A Cl atom (in Cl3W; bonded to W, and to 2 Ru of the surface) of the adsorbed product of the step WCl4* → WCl3* + Cl* (earlier: WCl5 dissociates at its bond to Cl) on Ru(0001) (clean surface) (coverage = 0.99/nm2) was studied in RPBE ΔSCF on r²SCAN+rVV10 geometries (remark: its lab check passed, but had no case like this; the product may have lower forms), where its EB(Cl 2p3/2) (EF = 0, calibrated to one experimental line) equals 199.06 eV. A Cl atom (bonded to Al and 2 Ru of the surface) of reacted HCl (split into Cl (on Al and Ru) and H (on Ru)) on clean (110) surface of RuAl (coverage = 1.00/nm2) was studied in r²SCAN ΔSCF on r²SCAN+rVV10 geometries (remark: its lab check passed, but had no case like this; other products may be lower), where its EB(Cl 2p3/2) (EF = 0, calibrated to one experimental line) equals 198.79 eV. Within PBEsol ΔSCF on r²SCAN+rVV10 geometries, a Cl atom (in Cl3Ta; bonded to Ta, and to 2 Mo of the surface) of reacted TaCl5 (split into Cl3Ta (on Mo) and 2 × Cl (on Mo)) on bare Mo(110) (coverage 0.89 per nm²) (remark: its lab check passed, but had no case like this; other products may be lower) is found to have an EB(Cl 2p3/2) (EF = 0, calibrated to one experimental line) of 199.54 eV. A Cl atom (bonded to Si; one of 2 alike) of intact adsorbed SiCl2 on bare Si(100) p(2×2) surface with tilted dimers (coverage = 0.85/nm2) was studied in r²SCAN ΔSCF on r²SCAN+rVV10 geometries (remark: its lab check passed, but had no case like this; at best metastable, as a reacted form is lower), where its EB(Cl 2p3/2) (adsorbate-free surface E_vac = 0, calibrated to one experimental line) equals 204.42 eV. Within HSE06 ΔSCF on r²SCAN+rVV10 geometries, a Cl atom (in Cl2HHfO; bonded to Hf; one of 2 alike) of the adsorbed product of the step O-HfCl3* + H2O → O-HfCl2(OH)* + HCl (earlier: HfCl4 binds at O-H and loses Cl as HCl) on low-cristobalite SiO₂ (101) facet terminated by single silanols at 4.9/nm² (coverage = 0.61/nm2) (remark: its lab check passed, but had no case like this; the product may have lower forms) is found to have an EB(Cl 2p3/2) (adsorbate-free surface E_vac = 0, calibrated to one experimental line) of 204.95 eV. Within r²SCAN ΔSCF on r²SCAN+rVV10 geometries, a Cl atom (bonded to Ge of the surface) of the adsorbed product of the step HfCl4 → HfCl3* + Cl* on bare Ge(100) p(2×2) surface with tilted dimers (coverage = 0.78/nm2) (remark: its lab check passed, but had no case like this; the product may have lower forms) is found to have an EB(Cl 2p3/2) (adsorbate-free surface E_vac = 0, calibrated to one experimental line) of 202.93 eV. Within PBEsol ΔSCF on r²SCAN+rVV10 geometries, a Cl atom (bonded to 3 Rh of the surface) of adsorbed atomic Cl on Rh(111) (clean surface) (coverage = 1.01/nm2) is found to have an EB(Cl 2p3/2) (EF = 0, calibrated to one experimental line) of 198.78 eV. Within PBEsol ΔSCF on r²SCAN+rVV10 geometries, a Cl atom (in AlCl; bonded to Al) of reacted AlCl3 (split into AlCl (on W) and 2 × Cl (on W)) on W(110) (clean surface) (coverage = 0.88/nm2) (remark: its lab check passed, but had no case like this; other products may be lower; a charge-transfer final state, so the main line may lie higher) is found to have an EB(Cl 2p3/2) (EF = 0, calibrated to one experimental line) of 198.75 eV. A Cl atom (bonded to Si, and to Cu of the surface) of intact adsorbed SiMe3Cl on Cu(111) (clean surface) (coverage = 1.14/nm2) was studied in PBEsol ΔSCF on r²SCAN+rVV10 geometries (remark: its lab check passed, but had no case like this; the hole is probably overscreened in this small cell), where its EB(Cl 2p3/2) (EF = 0, calibrated to one experimental line) equals 199.58 eV. Within PBEsol ΔSCF on r²SCAN+rVV10 geometries, a Cl atom (bonded to V; one of 3 alike) of gaseous trichlorooxovanadium (VOCl3) (one molecule in free space) (remark: its lab check passed, but lacked some of these elements) is found to have a Cl 2p3/2 core ionization energy (vacuum-level reference, calibrated using one measured peak) of 206.24 eV and a chemical shift ΔEb of the chlorine 2p3/2 binding energy relative to chlorine bonded to hydrogen in HCl vapour of -1.15 eV. Within PBEsol ΔSCF on r²SCAN+rVV10 geometries, a Cl atom (bonded to Al, and to Al of the surface; one of 2 alike) of intact adsorbed AlCl3 on clean (101̄0) surface of AlN (coverage = 1.08/nm2) (remark: its lab check passed, but had no case like this; at best metastable, as a reacted form is lower) is found to have an EB(Cl 2p3/2) (adsorbate-free surface E_vac = 0, calibrated to one experimental line) of 204.31 eV. Within HSE06 ΔSCF on r²SCAN+rVV10 geometries, a Cl atom (bonded to Ti, and to Hf of the surface; one of 3 alike) of intact adsorbed TiCl4 on clean monoclinic HfO₂(1̄11) surface (coverage = 0.76/nm2) (remark: its lab check passed, but had no case like this) is found to have an EB(Cl 2p3/2) (adsorbate-free surface E_vac = 0, calibrated to one experimental line) of 204.31 eV. A Cl atom (in AlCl2H5HfN3; bonded to Al; accepting 2 H bonds from N) of the adsorbed product of the step Hf-N-H* + AlCl3 → Hf-N-AlCl2* + HCl (earlier: HfCl4 binds at N-H and loses Cl as HCl, then NH3 replaces the grafted group's Cl with NH2, releasing HCl (three times)) on β-Si₃N₄ (0001) facet functionalized with NH₂ at 6.0/nm² and NH at 6.0/nm² (coverage = 0.67/nm2) was studied in HSE06 ΔSCF on r²SCAN+rVV10 geometries (remark: its lab check passed, but had no case like this; the product may have lower forms), where its EB(Cl 2p3/2) (adsorbate-free surface E_vac = 0, calibrated to one experimental line) equals 202.64 eV. Within HSE06 ΔSCF on r²SCAN+rVV10 geometries, a Cl atom (no bond to the surface; accepting 3 H bonds from O) of reacted SiMeCl3 (split into CH3Cl2Si (on O) and Cl (with no bond to the surface)) on Al₂O₃ (amorphous, 7.2 surface OH per nm²) (coverage = 0.90/nm2) (remark: its lab check passed, but had no case like this; one small patch, and a learned potential made the glass; the surface is metastable, as it has a lower form; other products may be lower) is found to have an EB(Cl 2p3/2) (adsorbate-free surface E_vac = 0, calibrated to one experimental line) of 203.05 eV. Within RPBE ΔSCF on r²SCAN+rVV10 geometries, a Cl atom (bonded to Al, and to Ir of the surface) of intact adsorbed AlMeCl2 on Ir(111) (clean surface) (coverage = 0.98/nm2) (remark: its lab check passed, but had no case like this) is found to have an EB(Cl 2p3/2) (EF = 0, calibrated to one experimental line) of 198.56 eV. A Cl atom (in Cl2Sn; bonded to Sn, and to Ni of the surface) of reacted SnCl4 (split into Cl2Sn (on Ni and Si) and 2 × Cl (on Si)) on bare (010) surface of NiSi (space group Pnma, b < a and b < c) (coverage = 0.89/nm2) was studied in PBEsol ΔSCF on r²SCAN+rVV10 geometries (remark: its lab check passed, but had no case like this; the thin slab distorts; the surface is metastable, as it has a lower form; other products may be lower), where its EB(Cl 2p3/2) (EF = 0, calibrated to one experimental line) equals 198.12 eV.